{"formula": "B2 rhodium aluminide", "case": "antimony atom occupying an aluminum lattice site, 1 in 16", "xc": "hybrid DFT (HSE06)", "density of states within about 0.4 eV of the Fermi level [states/eV per atom]": 0.348}
{"formula": "D022 NbPd₃", "case": "lead atom occupying a niobium lattice site, 1 in 9", "xc": "r²SCAN+SOC", "density of states within about 0.4 eV of the Fermi level [states/eV per atom]": 0.465}
{"formula": "Co1 Fe2 Mn2 Ni1 Pd2", "sg": "Fmmm", "xc": "BEEF-vdW", "density of states within about 0.4 eV of the Fermi level [states/eV per atom]": 1.049, "spin polarisation near the Fermi level [%]": -43.45, "largest spin moment on one atom [μB]": 3.399}
{"formula": "Cu7 Pt5", "sg": "C2/m", "case": "neutral antisite copper on the platinum sublattice (site 3 of 3), 36-atom cell", "xc": "DFT (r2SCAN)", "density of states within about 0.4 eV of the Fermi level [states/eV per atom]": 0.556}
{"formula": "Pd1 V5", "sg": "C2/m", "case": "chromium atom occupying a vanadium lattice site (site 2 of 3), 1 in 20", "xc": "HISS", "density of states within about 0.4 eV of the Fermi level [states/eV per atom]": 0.650}
{"formula": "C1 Rh1 Ta2", "sg": "R-3m", "case": "neutral rhodium vacancy defect, 28-atom cell", "xc": "MS-B86bl", "density of states within about 0.4 eV of the Fermi level [states/eV per atom]": 0.552}
{"formula": "Al1 Co1 Ru1 Ta1", "sg": "F-43m", "case": "iridium atom occupying a cobalt lattice site, 1 in 8", "xc": "hybrid DFT (HSE06)", "density of states within about 0.4 eV of the Fermi level [states/eV per atom]": 0.227, "spin polarisation near the Fermi level [%]": 98.80, "net spin moment of the cell [μB]": 8, "largest spin moment on one atom [μB]": 1.718}
{"formula": "LaZnIn", "sg": "P63mc", "case": "Hg substituting for In, 1 in 8", "xc": "DFT (LDA)", "density of states within about 0.4 eV of the Fermi level [states/eV per atom]": 0.587}
{"formula": "Cr1 Se4 Sn1 Zn1", "sg": "Imma", "case": "antimony atom occupying a tin lattice site, 1 in 4", "xc": "DFT (PBEsol)", "density of states within about 0.4 eV of the Fermi level [states/eV per atom]": 0.298, "spin polarisation near the Fermi level [%]": 21.46, "net spin moment of the cell [μB]": 10.36, "largest spin moment on one atom [μB]": 2.708}
{"formula": "C1 Sc3 Si1", "sg": "Pm-3m", "case": "nickel atom occupying a silicon lattice site, 1 in 7", "xc": "hybrid DFT (HSE06)", "density of states within about 0.4 eV of the Fermi level [states/eV per atom]": 0.277}
{"formula": "Cd4SnS4Se", "sg": "R3m", "case": "neutral Cd vacancy (site 1 of 4), 30-atom cell", "xc": "DFT (PBEsol)", "remark": "doubtful: it relaxed to a cell whose proportions differ from the given one's by over 8%", "density of states within about 0.4 eV of the Fermi level [states/eV per atom]": 0.153}
{"formula": "Ge7SiC4", "sg": "P3m1", "case": "neutral C vacancy (site 1 of 4), 36-atom cell", "xc": "HISS", "density of states within about 0.4 eV of the Fermi level [states/eV per atom]": 0.106}